First-principles data

With r²SCAN, we obtain for CNTh (C2/m, monoclinic) an enthalpy of formation of -1.14 eV per atom.

With r2SCAN+D4, we obtain for La2HPO2 (Cmcm) an enthalpy of formation of -2.53 eV per atom.

Calculations on BiTe4TiY4 (I4/m, tetragonal) with r²SCAN yield an enthalpy of formation of -1.26 eV per atom.

With DFT-LDA, we obtain for As7LiMg2Si4 (P21, monoclinic) an enthalpy of formation of -0.26 eV per atom.